1T-molybdenum disulfide, at 1 GPa by v2-sregTM -> average DOS within approximately ±0.2 eV of the Fermi level 0.418 states/eV per atom, mean magnitude of the group velocity on the Fermi surface 3.912 10⁵ m/s